Crystal & Space group & Method & Shear modulus [GPa] & Young's modulus [GPa] \\
\hline
Ca4Be3(SeO4)F12 & P-4m2 & r2SCAN+rVV10 & 31 & 84 \\
HgSc2HfS6 & Imma, no. 74 & r²SCAN & 26 & 67 \\